Crystal	System	Theory	Remark	Result
H–Si(100)(2×1) with one Si–H bond per dimer atom	band of the symmetric C-H stretch of CH3 bonded to C (one mode per cell) at the reacting site after the step Si-H* + Hf(NEtMe)4 → Si-NEtMe* + HfH(NEtMe)3, supercell cross-section 1.2 nm²	r2SCAN+rVV10	the product may have lower forms	mean length of the stretching bonds 1.093 Å; Cartesian force constant between the bond's two atoms (along the bond) 29.9 eV/Å²
hydroxyl-covered (0001) face of alpha-Al2O3 with 15.3 bridged OH groups/nm²	band of the O-H stretch of OH bonded to two Al (the lower in wavenumber of 2 such; 3 modes per cell) at the reacting site before the step O-H* + MoF6 → O-MoF5* + HF, supercell cross-section 1.4 nm²	GGA-PBEsol	-	mean length of the stretching bonds 0.973 Å
low-cristobalite SiO2(101) (single-silanol coverage: 4.9 nm⁻²)	band of the Si-O stretch of OH bonded to Si (mixed with the bend of OH bonded to Si; motion of the slab's own bonds; the lower in wavenumber of 2 such; 7 modes per cell), supercell cross-section 1.6 nm²	GGA-PBEsol	-	mean length of the stretching bonds 1.642 Å
β-Si3N4(0001) with surface densities of 6.0 nm⁻² for NH2 and 6.0 nm⁻² for NH	band of the antisymmetric C-H stretch of CH3 bonded to N (the lower in wavenumber of 2 such; 2 modes per cell) at the reacting site after the step N-H* + Hf(NEtMe)4 → N-Hf(NEtMe)3* + HNEtMe, supercell cross-section 1.5 nm²	rev-vdW-DF2	the product may have lower forms	mean length of the stretching bonds 1.111 Å
H–Ge(100)(2×1) with one Ge–H bond per dimer atom	band of the antisymmetric C-H stretch of CH2 bonded to C and N (2 modes per cell) at the reacting site after the step Ge-H* + Hf(NEtMe)4 → Ge-Hf(NEtMe)3* + HNEtMe, supercell cross-section 1.3 nm²	GGA-PBEsol	the product may have lower forms	mean length of the stretching bonds 1.114 Å
a-HfO2 (6.7 F/nm²)	band of the Hf-F stretch of F bonded to two Hf (mixed with the skeletal bend at Hf bonded to four F and three O; 2 modes per cell), supercell cross-section 1.2 nm²	GGA-PBEsol	one small patch, and a learned potential made the glass	mean length of the stretching bonds 2.061 Å